We ran r2SCAN+rVV10 on Y6SbP2Te3 (#12) and found that its ε1 at 633 nm is 6.7 and its ε″(633 nm) is 6.5.
We ran r2SCAN+U on TlFe3(SO4)2(OH)6 (#166) and found that its electron density-of-states effective mass is 9.2 m_0, its effective DOS Nc (T = 300 K) is 7e+20 cm^-3, its spacing of the two lowest conduction bands in the spin channel of the CBM is 0.00 eV, its separation between the spin-up and spin-down conduction band minima is 0.19 eV, its hole effective mass mh* is 1.5 m_0 and its effective hole mass for density of states calculations is 1.0 m_0.
When lithium zirconium iodide (Li2ZrI6) (#148) is calculated with r2SCAN+rVV10, the nearest-neighbour Zr–I distance is 2.87 Å and the nearest-neighbour Li–I distance is 2.96 Å.
We ran r2SCAN on barium gold silicide (Ba2AuSi2) (#12) and found that its electronic DOS at the Fermi energy is 0.47 per eV per atom.
When gadolinium scandium germanide (GdScGe) (#139) is calculated with r2SCAN, the partial DOS of Gd 5d states at EF per eV and Gd atom is 0.40, the partial DOS of Gd 4f states at EF per eV and Gd atom is 0.005, the partial DOS of Sc 3d states at EF per eV and Sc atom is 0.72, the partial DOS of Ge 4s states at EF per eV and Ge atom is 0.004 and the partial DOS of Ge 4p states at EF per eV and Ge atom is 0.086.
When intermetallic WPd5Ag2 (#139) is calculated with r2SCAN, the DOS(EF) (with SOC) is 0.72 per eV per atom.
When Ni5SbP (#123) is calculated with r2SCAN, the plasma frequency ωp is 4.40 eV, the RMS Fermi velocity is 3.55 ×10⁵ m/s, the figure of merit ρ0λ is 10.3 ×10⁻¹⁶ Ω m², the minimum plasma frequency is 4.34 eV, the highest plasma frequency ωp in any direction is 4.43 eV and the product of bulk resistivity and mean free path (ρ0λ) along the optimal axis is 9.63 ×10⁻¹⁶ Ω m².
We ran r2SCAN on intermetallic SrPdAg2In (#44) and found that its unscreened Drude plasma energy is 5.33 eV, its lowest principal unscreened plasma frequency is 4.81 eV, its energy of the lowest plasmon mode is 7.92 eV, its plasmonic quality factor −ε1/ε2 at 633 nm is 1.4, its fraction of incident sunlight absorbed by an opaque specimen is 28 % and its VLT (10 nm film) is 42 %.